Calculated properties

Sc2GeTe4 [No. 12] / r2SCAN+SOC (remark: The undoped crystal's own electrons and holes change the coefficient by 10 μV/K or more up to 10¹⁹ per cm³ at 600 K and up to 10²⁰ at 900 K, and the second set's often at heavier doping and lower temperature too. Those values, of which some even have their sign reversed, hang on the gap, and on giving electrons and holes the same relaxation time. r2SCAN usually makes a gap too narrow. HSE06 gives these bands a gap of 0.66 eV) / intrinsic Seebeck coefficient along the least conductive principal axis at room temperature: -285 μV/K / intrinsic Seebeck coefficient along the least conductive principal axis at 600 K: -311 μV/K / intrinsic Seebeck coefficient along the least conductive principal axis at 900 K: -269 μV/K